First-principles data

NiPdF6 [R-3] was studied in r²SCAN+U, where its theoretical E_g (direct) equals 2.14 eV. Interstitial Ba in BaMo4O8(PO4)2 [I-42m] was studied in r²SCAN with HSE06 band edges (remark: further charges may be stable), where its full width at half maximum of the emission band at 300 K for hole capture at charge +1 equals 0.39 eV. Within DFT-r2SCAN, a defect pair of a nitrogen-on-oxygen substitution and a carbon-on-oxygen substitution in monoclinic Ga2O3 is found to have a pairing energy (positive means attraction) for C_O³⁺ + N_O⁰ → (C_O-N_O)³⁺ of 2.79 eV and a pairing energy (positive means attraction) for C_O⁰ + N_O⁻ → (C_O-N_O)⁻ of 1.83 eV. Within DFT-r2SCAN, a defect pair of interstitial oxygen and a chlorine-on-oxygen substitution in monoclinic ZrO2 (remark: Cl_O–O_i(+5) has rearranged away from the named sites; the host may rearrange around Cl_O–O_i(+5); Cl_O–O_i(+5) may not be converged; the host may rearrange around Cl_O(+3)) is found to have a pairing energy (positive means attraction) for Cl_O³⁺ + O_i²⁺ → (Cl_O-O_i)⁵⁺ of 0.07 eV. A neutral tellurium vacancy defect in Y3NTe3 [P21/c] (lattice site 4e, (x, y, z) = (0.01, 0.23, 0.69), at the Te-rich chemical potential) was studied in r²SCAN+rVV10, where its unrelaxed formation energy E_f equals 4.17 eV and its change in net magnetisation equals 0.0 μ_B. Within r²SCAN+rVV10 with HSE06 band edges, a tellurium vacancy defect in Sc2TeSe2 [Immm] (remark: further charges may be stable) is found to have a trap level E_t − E_v (+/2+) of 1.27 eV, a trap depth E_c − E_t (+/2+) of 0.07 eV, a trap level E_t − E_v (0/+) of 1.32 eV and a trap depth E_c − E_t (0/+) of 0.02 eV. A defect pair of a lanthanum-on-aluminum substitution and a carbon-on-aluminum substitution in alpha-Al2O3 [R-3c] was studied in DFT-HSE06, where its trap level E_t − E_v (+/2+) equals 1.12 eV, its trap depth E_c − E_t (+/2+) equals 6.99 eV, its trap level E_t − E_v (0/+) equals 4.51 eV, its trap depth E_c − E_t (0/+) equals 3.60 eV, its trap level E_t − E_v (-/0) equals 5.13 eV and its trap depth E_c − E_t (-/0) equals 2.98 eV. A sulfur-on-fluorine substitution in orthorhombic YF3 [Pnma] (4c site (0.48, 0.25, 0.91), most favorable growth conditions for this defect) was studied in r²SCAN with HSE06 band edges (remark: further charges may be stable), where its charge-state +3 formation energy (E_F at the VB maximum) equals -6.14 eV, its charge-state +2 formation energy (E_F at the VB maximum) equals -3.42 eV, its charge-state +1 formation energy (E_F at the VB maximum) equals -0.56 eV, its charge-state 0 formation energy (E_F at the VB maximum) equals 2.79 eV and its charge-state -1 formation energy (E_F at the VB maximum) equals 8.05 eV.